{"formula": "BaRu2GeAs", "sg": "#107", "xc": "vdW-DF3-opt1", "heat of formation [eV atom⁻¹]": -0.57}